DFT results

Crystal; Space group; Case; Method; Remark; Electron effective mass [electron masses]; expt.
B2NP; Pmm2; -; DFT (LDA); -; 0.57; -
ordered Mg0.5Zn0.5Se; P3m1; -; DFT-r2SCAN; -; 0.16; -
Pt2TiS2Se4; -; two-dimensional crystal, uniaxially strained by -1% along a shortest lattice vector; DFT (LDA); doubtful: the k-points may have missed a band edge, or a crossing of bands; 0.96; -
Cd2KRbF6; Fm-3m; -; PW91; -; 0.44; -
MgZn3O4; Cm; -; PBE+D3(BJ); -; 0.22; -
Sn5MgO6; P4mm; (001) in-plane biaxial strain of -1.5%; vdW-DF-cx; doubtful: the gap is so narrow that the bands may be inverted; 0.37; -
ordered Ga0.75Al0.25Sb; Pmm2; -; DFT-PBEsol; doubtful: the gap is so narrow that the bands may be inverted; 0.02; -
InGa3Al2As6; P3m1; +1% biaxial strain in the (11-20) plane; r2SCAN+rVV10; -; 0.07; -
GaTlSTe; Pm; -; DFT-PBEsol; doubtful: the gap is so narrow that the bands may be inverted; 0.20; -
Hf2SnZrSi4O16; Immm; (001) in-plane biaxial strain of -1.2%; DFT-PBE; -; 0.64; -
2H-SiC; P63mc; -2.25% uniaxial strain along [11-20]; DFT-PBE; -; 0.36; unstrained SiC (α, wurtzite, P63mc): electron mass 0.6 m_e
ordered Mo0.75W0.25Se2; Pmm2; -; GFN1-xTB (tight binding); doubtful; 1.11; -
ZnTa2O6; P42/mnm; -; DFT (LDA); -; 0.90; -
TiPbBa2O6; Fm-3m; -; DFT-PBEsol; -; 0.37; -
lanthanum lutetium oxide (LaLuO3); P3m1; -; WC; doubtful; 1.21; -
InKRb2F6; Fm-3m; (001) in-plane biaxial strain of +3.6%; DFT-r2SCAN; -; 0.56; -
zinc-blende gallium nitride; -; -; DFT-PBE; -; 0.15; electron mass 0.15 m_e (zincblende, band edge)
Ga6NP5; C222; (001) plane strained biaxially by +2.4%, remaining dimensions unchanged; DFT-PBE; -; 0.07; -
LiSbO2; P3m1; -; r2SCAN+rVV10; doubtful: it relaxed to a cell whose proportions differ from the given one's by over 8%; 0.92; -
MgZnO2; R-3m; -; GLLB-SC; -; 0.32; -
ordered Sn0.25Ge0.75I2; P-6m2; -; DFT-PBE; -; 0.78; -
Al2NP; P-6m2; -; rev-vdW-DF2; -; 0.16; -
Te3MoO12; R-3; -; optB88-vdW; -; 0.57; -
Sn4S2SeTe; Pm; -; DFT-r2SCAN; -; 0.26; -